r2SCAN meta-GGA gives Ti_V in VMnCuO4 (Cmcm) (sublattice concentration 1/4) (remark: not the ground state) an a-axis lattice constant of 5.810 angstrom, a b of 8.604 angstrom, a c lattice constant of 6.379 angstrom, an average distance from the impurity site to the 4 nearest atoms of 1.834 angstrom and a relative change in volume per atom of -0.372 %.

r2SCAN meta-GGA gives Ga substituting for Pd in TaPd2 (Immm) (1 in 18) an a-axis lattice constant of 2.846 angstrom, a b of 3.887 angstrom, a c lattice constant of 8.422 angstrom, an average distance from the impurity site to the 12 nearest atoms of 2.803 angstrom and a relative change in volume per atom of -0.028 %.

r2SCAN meta-GGA predicts that SrMg2PtGe (I4mm) has an a-axis lattice constant of 4.451 angstrom, a c lattice constant of 11.34 angstrom, a ρ of 5.969 g cm⁻³, a mean distance to the closest neighbouring atom of 2.744 angstrom and a minimum interatomic distance of 2.479 angstrom.

r2SCAN meta-GGA predicts that In_Tl in TlLi2 (Cmcm) (sublattice concentration 1/12) has an a-axis lattice constant of 4.690 angstrom, a b of 10.20 angstrom, a c lattice constant of 4.743 angstrom, an average distance from the impurity site to the 14 nearest atoms of 3.099 angstrom and a relative change in volume per atom of -0.162 %.

DFT (PBEsol) gives Ag3AsO4 (trisilver arsenate) (R3c) an a-axis lattice constant of 8.720 angstrom and a c lattice constant of 10.36 angstrom.

DFT (PBEsol) gives Cd_Ga in GaNi9Sr2 (Cmmm) (sublattice concentration 1/4) an a-axis lattice constant of 4.974 angstrom, a b of 8.787 angstrom, a c lattice constant of 7.817 angstrom, an average distance from the impurity site to the 8 nearest atoms of 2.610 angstrom and a relative change in volume per atom of 1.049 %.

r2SCAN meta-GGA predicts that K_Sr in RuSr2LiO6 (P2_1/c) (sublattice concentration 1/8) has an a-axis lattice constant of 5.547 angstrom, a b of 5.546 angstrom, a c lattice constant of 9.543 angstrom, an average distance from the impurity site to the 12 nearest atoms of 2.821 angstrom and a relative change in volume per atom of 0.257 %.

r2SCAN meta-GGA gives ordered Si0.5Ge0.3125Sn0.1875 (P3m1) an a-axis lattice constant of 4.032 angstrom and a c lattice constant of 26.65 angstrom.

r2SCAN meta-GGA predicts that Ti_Zr in ZrSc3Ge2C2 (P3m1) (sublattice concentration 1/4) has an a-axis lattice constant of 3.315 angstrom, a c lattice constant of 13.76 angstrom, an average distance from the impurity site to the 3 nearest atoms of 2.145 angstrom and a relative change in volume per atom of -1.397 %.

r2SCAN meta-GGA predicts that Se_Sb in ordered In0.5Ga0.5P0.5Sb0.5 (P3m1) (sublattice concentration 1/9) has an a-axis lattice constant of 4.251 angstrom, a c lattice constant of 6.953 angstrom, an average distance from the impurity site to the 4 nearest atoms of 2.653 angstrom and a relative change in volume per atom of -0.082 %.

r2SCAN meta-GGA gives Zn_Au (site 1 of 3) in SnAuSb (R3) (sublattice concentration 1/12) an a-axis lattice constant of 6.865 angstrom, a c lattice constant of 16.79 angstrom, an average distance from the impurity site to the 7 nearest atoms of 2.872 angstrom and a relative change in volume per atom of -0.360 %.

r2SCAN meta-GGA gives Ga7NAs6 (I-4m2) an a-axis lattice constant of 3.904 angstrom and a c lattice constant of 38.23 angstrom.

HSE06 hybrid DFT gives Ag_Li (3-fold site) in Li2O (dilithium oxide) (Pnma) (sublattice concentration 1/32) an a-axis lattice constant of 5.147 angstrom, a b of 3.132 angstrom, a c lattice constant of 5.844 angstrom, an average distance from the impurity site to the 3 nearest atoms of 2.294 angstrom and a relative change in volume per atom of 4.163 %.

DFT (PBEsol) predicts that Cr_Ti in rocksalt titanium(IV) carbide (Fm-3m) (doped with 3.7% chromium) has an a-axis lattice constant of 4.283 angstrom, an average distance from the impurity site to the 6 nearest atoms of 2.095 angstrom and a relative change in volume per atom of -0.730 %.

r2SCAN meta-GGA gives ordered In0.5Ga0.25Al0.25P (Pm) an a-axis lattice constant of 6.976 angstrom, a b of 4.012 angstrom and a c lattice constant of 13.31 angstrom.

r2SCAN meta-GGA gives Cu3Li (Pm-3m) an a-axis lattice constant of 3.593 angstrom, a ρ of 7.072 g cm⁻³, a mean distance to the closest neighbouring atom of 2.541 angstrom and a mean separation ⟨d⟩ between lithium and its 12 closest neighbors of 2.541 angstrom.